At the r²SCAN with spin–orbit coupling level, SnIrPa (F-43m, no. 216) shows a spin splitting of the valence band of 380 meV and a conduction-band spin splitting of 0.00 meV.

At the r²SCAN with spin–orbit coupling level, Hg2MgRb3F9 (P-3m1, no. 164) shows a spin splitting of the valence band of 0.00 meV, a valence-band linear Rashba/Dresselhaus spin-splitting coefficient of 0.00 eV Å, a conduction-band spin splitting of 0.00 meV and a coefficient α of the linear-in-k spin splitting in the conduction band of 0.00 eV Å.

According to r²SCAN with spin–orbit coupling, Na3LiTh2Te6 (C2/m) has a spin splitting of the valence band of 0.00 meV, a valence-band linear Rashba/Dresselhaus spin-splitting coefficient of 0.00 eV Å, a conduction-band spin splitting of 0.00 meV and a coefficient α of the linear-in-k spin splitting in the conduction band of 0.00 eV Å.

According to r²SCAN with spin–orbit coupling, ScCuPbSe2S (Cmcm, no. 63) has a spin splitting of the valence band of 0.00 meV, a valence-band linear Rashba/Dresselhaus spin-splitting coefficient of 0.00 eV Å, a conduction-band spin splitting of 0.00 meV and a coefficient α of the linear-in-k spin splitting in the conduction band of 0.00 eV Å.

According to r²SCAN with spin–orbit coupling, ThInCsCl6 (P-31c, no. 163) has a spin splitting of the valence band of 0.00 meV, a valence-band linear Rashba/Dresselhaus spin-splitting coefficient of 0.00 eV Å, a conduction-band spin splitting of 0.00 meV and a coefficient α of the linear-in-k spin splitting in the conduction band of 0.00 eV Å.

At the r²SCAN with spin–orbit coupling level, AuCs4Br3 (Cmmm, no. 65) shows a spin splitting of the valence band of 0.00 meV, a valence-band linear Rashba/Dresselhaus spin-splitting coefficient of 0.00 eV Å, a conduction-band spin splitting of 0.00 meV and a coefficient α of the linear-in-k spin splitting in the conduction band of 0.00 eV Å.

At the r²SCAN with spin–orbit coupling level, Tl6Si2O7 (P-3, no. 147) shows a spin splitting of the valence band of 0.00 meV, a valence-band linear Rashba/Dresselhaus spin-splitting coefficient of 0.00 eV Å, a conduction-band spin splitting of 0.00 meV and a coefficient α of the linear-in-k spin splitting in the conduction band of 0.00 eV Å.

According to r²SCAN with spin–orbit coupling, ZnAu2F8 (P21/c) has a spin splitting of the valence band of 0.00 meV, a valence-band linear Rashba/Dresselhaus spin-splitting coefficient of 0.00 eV Å, a conduction-band spin splitting of 0.00 meV and a coefficient α of the linear-in-k spin splitting in the conduction band of 0.00 eV Å.

According to r²SCAN with spin–orbit coupling, Na3P4 (R-3c, no. 167) has a spin splitting of the valence band of 0.00 meV, a valence-band linear Rashba/Dresselhaus spin-splitting coefficient of 0.00 eV Å, a conduction-band spin splitting of 0.00 meV and a coefficient α of the linear-in-k spin splitting in the conduction band of 0.00 eV Å.

According to r²SCAN with spin–orbit coupling, C10H7N3O5Zn (Cc, no. 9) has a spin splitting of the valence band of 3 meV and a conduction-band spin splitting of 0.00 meV.

At the r²SCAN with spin–orbit coupling level, CuBaSeF (P4/nmm, no. 129) shows a spin splitting of the valence band of 0.00 meV, a valence-band linear Rashba/Dresselhaus spin-splitting coefficient of 0.00 eV Å, a conduction-band spin splitting of 0.00 meV and a coefficient α of the linear-in-k spin splitting in the conduction band of 0.00 eV Å.

At the r²SCAN with spin–orbit coupling level, RbCeF5 (C2/c) shows a spin splitting of the valence band of 0.00 meV, a valence-band linear Rashba/Dresselhaus spin-splitting coefficient of 0.00 eV Å, a conduction-band spin splitting of 0.00 meV and a coefficient α of the linear-in-k spin splitting in the conduction band of 0.00 eV Å.